Calculated properties

- Cu replacing Ni at the coincidence-site interface joining the (110) face of NiAl to the (110) face of body-centred cubic Ta, substituting on the most compressed Ni site, one solute atom per 0.70 nm², matched at 2:3 surface cells, rotated by 0°, Ta strained by 0.1% and 0.1%: r²SCAN (remark: not checked against measurements; an idealized interface, with no sites tried inside the Ta) segregation energy from a substitutional site in bulk NiAl (negative if bound) 0.02 eV
- Ti substituting for Ni at the Σ7 (321)[-111] symmetric tilt grain boundary in CsCl-type NiAl, substituting on the most compressed Ni site, one solute atom per 0.92 nm²: r²SCAN (remark: not checked against measurements) segregation energy from a substitutional site in bulk NiAl (negative if bound) 0.21 eV
- Ti in place of an interfacial Ni atom in the NiAl(110)/Ru(0001) coincidence cell, substituting for Ni 1.3 Å from the interface plane, one solute atom per 0.93 nm², matched at 8:15 surface cells, rotated by 30°, Ru strained by -0.2% and -2.2%: r²SCAN (remark: not checked against measurements; an idealized interface, with no sites tried inside the Ru) segregation energy from a substitutional site in bulk NiAl (negative if bound) -1.96 eV